First-principles data

Crystal, System, Theory, Remark, Result
"H-covered Si(001)-2×1, strained by −3.0% in its plane", "reaction PH3(g) + H* → PH2* + H2(g) (exchange with a surface group; the two bonds swap partners) at a surface Si atom, 2.22 nm² cell", rev-vdW-DF2//r2SCAN+rVV10, not checked against measurements, "ΔE_ads before reaction (negative if bound) -0.17 eV; overall reaction energy, from separated reactants to separated products -0.31 eV; energy of reaction from isolated reactants to adsorbed products, before any product desorbs -0.32 eV; energy cost of desorbing the gaseous product from the surface 0.01 eV"
(101) face of α-cristobalite (SiO2) bearing 4.9 single silanols (≡Si–OH) per square nanometre, "reaction O-AlEt2* + H → O-AlEt(CH2CH2)* + H2 (hydrogen abstraction by a radical; following O-H* + AlEt3 → O-AlEt2* + C2H6; the grafted Al is bonded to one O and one OH of the surface), periodic cell with a 1.63 nm² cross section", rev-vdW-DF2//r2SCAN+rVV10, not checked against measurements; no other adsorption site was searched, pre-reaction adsorption energy (negative = energetically favorable) -0.03 eV
H-terminated Si(110) except at the reaction site, "reaction SiH2Cl2(g) → SiH2Cl* + Cl* (dissociative adsorption; SiH2Cl goes to the Ge atom and Cl to the Si atom) at two bonded surface atoms (bare Si and bare Ge), 1.25 nm² slab cell", HSE06-D3(BJ)//r2SCAN+rVV10 with a ωB97M-V cluster correction, not checked against measurements, ΔE_ads before reaction (negative if bound) -0.49 eV; reaction energy relative to the separated reactants -2.19 eV